## TaIr7 (space group Fm-3m)
DFT (r2SCAN) results
bulk modulus K: 360 GPa

## SrY$_{2}$Ge$_{4}$O$_{12}$(1 0 0) surface (space group P4/nbm, no. 125)
DFT (r2SCAN) results
remark: may be polar
surface energy σ: 1.3 J/m^2

## RbKSn$_{2}$O$_{3}$ (space group R$\bar{3}$m, no. 166)
hybrid DFT (HSE06) results
computed minimum direct energy gap: 1.83 eV
computed SOC-corrected band gap: 1.73 eV
ρ: 4.27 g/cc
decomposition energy (negative if stable): 3 meV/atom

## Y$_{2}$(CN$_{2}$)$_{3}$ (space group R$\bar{3}$c, no. 167)
hybrid DFT (HSE06) results
computed minimum direct energy gap: 5.31 eV
computed SOC-corrected band gap: 5.22 eV

## BaAgCuGeS4 (space group I-4)
hybrid DFT (HSE06) results
E$_{form}$: -0.9 eV per atom

## SrAl$_{2}$C$_{2}$(0 0 1) surface (space group I4/mmm, no. 139)
DFT (r2SCAN) results
surface energy σ: 1.0 J/m^2

## LiGaSe$_{2}$(1 0 0) surface (space group P$\bar{4}$m2, no. 115)
r2SCAN+rVV10 results
surface energy σ: 0.7 J/m^2

## Ce$_{2}$Si$_{2}$S$_{7}$ (space group P$\bar{1}$, no. 2)
DFT (r2SCAN) results
ρ: 3.73 g/cc
decomposition energy (negative if stable): 40 meV/atom
atomisation energy per atom: 4.97 eV per atom

## TaFeRuAl (space group P4/nmm, no. 129)
DFT (r2SCAN) results
ρ: 11.13 g/cc
decomposition energy (negative if stable): 23 meV/atom
atomisation energy per atom: 6.17 eV per atom

## NaBiTe$_{2}$(2 2 $\bar{1}$) surface (space group C2/c, no. 15)
r2SCAN+rVV10 results
surface energy σ: 0.3 J/m^2

## K$_{2}$MgB$_{4}$N$_{4}$H$_{20}$ (space group I4$_{1}$/a, no. 88)
hybrid DFT (HSE06) results
computed minimum direct energy gap: 6.40 eV

## Ba3In2Te4 (space group P-3m1), (0001) surface
r2SCAN+rVV10 results
valence band maximum below the vacuum level: 4.9 eV

## LaPb$_{6}$Bi(1 1 1) surface (space group Fm$\bar{3}$m, no. 225), slab: large
RPBE results
E$_{ads}$(F) from RPBE: -1.74 eV

## YRu$_{4}$Ge$_{2}$(1 1 0) surface (space group P4$_{2}$/mnm, no. 136)
RPBE results
E$_{ads}$(N) from RPBE: -0.42 eV

## Hf$_{8}$HgZn$_{2}$C$_{6}$Bi (space group P2$_{1}$/m, no. 11)
DFT (r2SCAN) results
ρ: 12.08 g/cc
decomposition energy (negative if stable): 18 meV/atom
atomisation energy per atom: 6.50 eV per atom
N(E$_{F}$): 0.21 per eV per atom

## η2-CuAl (space group C2/m, no. 12)
RPBE results
RPBE E$_{ad}$(CO): -0.36 eV
RPBE E$_{ad}$(COOH): -0.98 eV
ΔE_CO* − ΔE_COOH* calculated with RPBE: 0.62 eV

## LiSr$_{2}$Mg$_{2}$GaN$_{4}$ (space group C2/m, no. 12)
DFT (r2SCAN) results
mean atomic volume: 14 Å3/atom

## CsAl$_{2}$SbTe$_{2}$ (space group P$\bar{4}$m2, no. 115)
derived from HSE06, and from the study of doping limits (r2SCAN+rVV10, against HSE06's band edges) results
doping-limit window width: 1.65 eV

## Tl$_{4}$WO$_{5}$(1 1 0) surface (space group I4, no. 79)
r2SCAN+U results
adsorption energy (E$_{ads}$) of H$_{2}$O: -0.51 eV

## V$_{6}$Au$_{3}$C$_{4}$ (space group P$\bar{3}$1m, no. 162)
DFT (r2SCAN) results
bulk modulus K: 207 GPa

## NiIr$_{2}$Sn$_{3}$ (space group Cmmm, no. 65)
DFT (r2SCAN) results
bulk modulus K: 158 GPa

## Sr6Ge2OS (space group P21/c)
HSEsol results
mean atomic volume: 29 Å3/atom

## GdRu$_{2}$Si(1 5 1) surface (space group Cmcm, no. 63)
DFT (r2SCAN) results
surface energy σ: 1.9 J/m^2

## TiS(11$\bar{2}$0) surface (space group P$\bar{6}$m2, no. 187)
DFT (r2SCAN) results
work function Φ: 3.6 eV